Computed values

Calculations on BaSrMnSnO6 (P3m1) with SevenNet-l3i5 (machine-learned potential) (remark: doubtful: the cell and its end members may not have kept one structure) yield a Ba2MnSnO6–Sr2MnSnO6 mixing energy (P-3m1 endmembers as reference) of 5.085 meV atom⁻¹.